Formula  Symmetry  Case  Theory  Result  measured
rhombohedral Ta₂MoCo₉  #160  -  DFT-PBEsol  cell volume per atom 11.4 Å³/atom  -
cubic CuZnAs  #216  -  DFT-PBEsol  ρ 6.886 g/cm³; mean NN distance 2.518 angstrom; cell parameter a 5.815 angstrom; Cu-site bond length averaged over the 4 nearest neighbours 2.518 angstrom  a = 5.872 Å (cubic)
trigonal WMoN₂  #164  -1.5% uniaxial strain along [0001]  DFT-PBE  electronic DOS in a window of about ±0.2 eV centered on the Fermi energy 0.440 states/eV per atom; Fermi-surface average of vF 7.271 10⁵ m/s; strain energy 4.857 meV atom⁻¹; stress along the uniaxial loading direction (positive for tension) -10.05 GPa  -
rhombohedral NaBa₃BiO₆  #167  +2% uniaxial strain along [1-100]  DFT (LDA)  strain energy 2.134 meV atom⁻¹; stress along the uniaxial loading direction (positive for tension) 2.182 GPa  -
trigonal Al₆N₅P  #156  +2% biaxial strain in the (0001) plane  DFT-PBEsol  out-of-plane strain normal to (0001) -1.431 %  -
monoclinic BiSbTe₃  #12  -  PBE+D3(BJ)  E_f -0.12 eV/atom  -
C15 LuFe₂  -  spins alternating (001) planes  DFT-PBE  ρ 10.64 g/cm³; mean NN distance 2.640 angstrom  -
HfZrO4  I41/a  -  SevenNet-0+D3(BJ) (machine-learned potential)  cell volume per atom 11.3 Å³/atom  -
monoclinic Co₂TiAl₄  #8  -2.25% uniaxial strain along [001], other dimensions held  DFT-r2SCAN  electronic DOS in a window of about ±0.2 eV centered on the Fermi energy 0.527 states/eV per atom; strain energy 5.674 meV atom⁻¹; stress along the uniaxial loading direction (positive for tension) -6.061 GPa  -
orthorhombic CsK₂Ni₂O₄  #63  -  DFT-r2SCAN  maximum local spin moment 0.440 Bohr magnetons  -
Ga2PAs  P-4m2  on the lattice of Al2PAs  DFT-PBEsol  mean NN distance 2.406 angstrom; Ga-site bond length averaged over the 4 nearest neighbours 2.414 angstrom  -
monoclinic Si₁₁C  #8  +4.5% shear strain between [010] and [001]  PET-OMat-S (machine-learned potential)  strain energy 6.416 meV atom⁻¹; shear component of the stress tensor 2.480 GPa  -